Calculated properties

Calculations on the reaction Zr* + 4 F* + NH3(g) → ZrF3(NH2)(g) + HF(g) at the added Zr atom (originally bonded to 6 F) on β-ZrF₄(100) + 1 ZrF₄ unit (1.54 nm² cell) with RPBE//r²SCAN+rVV10 (remark: r2SCAN+rVV10 missed its lab check on which materials etch) yield an overall energy of reaction per atom etched of 1.05 eV. With HSE06 hybrid DFT, we obtain for Mo on C's site in C (space group Fd-3m) (in its lowest form at each charge) a formation energy change ΔE_form of the defect in charge state 0 for a -1.5% hydrostatic change in cell volume of 627 meV, a formation energy change ΔE_form of the defect in charge state 0 for a +1.5% hydrostatic change in cell volume of -612 meV, a change in defect formation energy at -2% biaxial strain in the (001) plane, most favorable orientation, charge state 0 of 1464 meV, a change in defect formation energy at +2% biaxial strain in the (001) plane, most favorable orientation, charge state 0 of -1439 meV, a change in defect formation energy at -1% strain under uniaxial stress along [110] for charge state 0, most favorable orientation of 355 meV and a change in defect formation energy at +1% strain under uniaxial stress along [110] for charge state 0, most favorable orientation of -362 meV. With r²SCAN with semicore states, we obtain for an In atom (bonded to 6 O at 2.11 to 2.38 Å) in amorphous In-Zn oxide (In:Zn = 5:1) (defect-free, quenched sample 7) (remark: such values missed their lab check, which had only other elements; a learned potential made the glass) a QCC C_Q for In-115 of -233 MHz. Calculations on one Ir atom incorporated in the a-SiC:H network with 42% H (charge 0, mean over cells) with r²SCAN+rVV10 on r²SCAN geometries (remark: not checked against measurements; the glass is a bond-switching model; a lower path may be missing; charge or spin leaves the guest in some cells) yield an energy barrier to migrate 10 Å from the most stable site of 3.98 eV. With r²SCAN with semicore states, we obtain for an O atom (bonded to 2 Ga and 1 Zn at 1.83 to 2.02 Å) in amorphous multicomponent oxide with In, Ga and Zn cations in a mole ratio of 1:2:1 (defect-free, quenched sample 6) (remark: such values missed their lab check; a learned potential made the glass) a ¹⁷O NMR quadrupolar coupling parameter C_Q of 5.30 MHz. Calculations on polar orthorhombic HfO₂ with Ce substituting for 6.25% of the cations ((001) film at +1% biaxial strain, one quasi-random Hf30Ce2O64 cell, uniform polarization reversal through the tetragonal structure) with DFT (PBEsol) (remark: not checked against measurements; the tetragonal structure is distorted) yield a reaction energy of polarization switching, E_final − E_initial, without dopant rearrangement of 2.8 meV per formula unit and a P_s = ΔP/2 along the c axis of 48.5 μC cm⁻². With LAK on r²SCAN geometries, we obtain for an In atom (bonded to 6 O; 3.71 Å from the defect) at interstitial H (charge +1; as a hydroxyl; nearest metals Ga at 2.3 Å, In at 2.4 Å, In at 2.6 Å, Ga at 2.7 Å and In at 2.9 Å) in amorphous In-Ga oxide (In:Ga = 1:2) (remark: such values missed their lab check, which had only other elements; a learned potential made the glass) a QCC C_Q for In-115 of 189 MHz. Calculations on an anatase TiO₂ supercell of 16 formula units with 1 Be and 2 Sb substituting for Ti (lowest arrangement found, stress-free, space group P1) with r²SCAN+rVV10 (remark: not checked against measurements) yield a mean bond distance around Sb of 1.965 Å, a shortest bond distance involving antimony of 1.906 Å, an ECoN(Sb) of 6, a maximum displacement d_max of Sb from its ideal site of 0.09 Å, a mean bond distance around Ti of 1.943 Å and a shortest bond distance involving titanium of 1.778 Å. Calculations on an ordered monolayer of the sulfonic acid C12H26O3S (R-SO3H → RSO3* + ½ H2, R = dodecyl) on pristine (111) facet of Al (4.15 molecules per nm², 2 per cell) with optB88-vdW on rev-vdW-DF2 geometries (remark: not checked against measurements; a thicker slab binds a little more weakly) yield a monolayer formation energy per molecule from the uncoated substrate and the vapor (negative values favorable) of -3.61 eV. With HSE06 hybrid DFT, we obtain for Ca on Zr's site next to F on O's site in monoclinic ZrO2 (space group P21/c) (in its lowest form at each charge) (remark: not checked against measurements) a relaxation volume for q = -1, E_F at the VBM of 7.1 Å3, a relaxation volume at charge -1, Fermi level at the bottom of the conduction band of 7.7 Å3, a sensitivity of the defect formation energy to biaxial tensile strain in the (001) plane, charge state -1, electron chemical potential at the VBM of -145 meV/% and a ∂E_form/∂ε for [100] uniaxial loading with free lateral relaxation, tensile strain positive, charge -1, Fermi energy at the VBM of -83 meV/%. Calculations on the (Hf_Si–B_Si) defect complex in beta-Si₃N₄ (space group #176) (charge 0, spin 1/2, about Cs symmetry, nucleus: B with 4 N at 1.56 to 1.69 Å, part of the defect, 1.59 Å from the atom with the most spin) with DD-PBE0 on HSE06 geometries yield an isotropic hyperfine parameter a for ¹¹B of -17.7 MHz, a ¹¹B anisotropic hyperfine constant b (A∥ = a + 2b) of 2.09 MHz, a ¹¹B quadrupolar coupling constant C_Q of -0.84 MHz and a net spin within the atom's Voronoi cell of -0.011 electrons. With a mean-field microkinetic model on RPBE//rev-vdW-DF2 (worse than guessing on published processes), we obtain for thermal ALD of HfN on Hf/N-terminated HfN(100) from Hf(N(CH3)2)4, then NH3 (doses: 10 Pa for 2 s then 100 Pa for 10 s, with 5 s purges) (remark: this model missed its lab check; the model lacks some of a nitride's states, so a lack of growth may be false; growth from the precursor alone may be false; the model has no sink for the precursor's carbon, so any that stays limits growth; saturation is unsure, as dense layers rebuild the surface; no growth of HfN; that may be false, as this functional puts deposition too far uphill) a net GPC (Hf, 400 °C) of 0.00 atoms/nm² and a net GPC (N, 400 °C) of 0.00 atoms/nm².